First-principles data

| crystal | system | theory | remark | (0/-1) charge transition level above the a-In2O3 VBM [eV] |
|---|---|---|---|---|
| O vacancy with Mg in place of Hf beside it near the interface of amorphous HfO2 on amorphous In2O3 | distance from interface 1 into the amorphous In2O3: 0.6 Å | HSE06 | one site in one model; one charge is only metastable; a nearby site is lower; a lower state of another sort isn't counted; this method missed its lab check | 3.33 |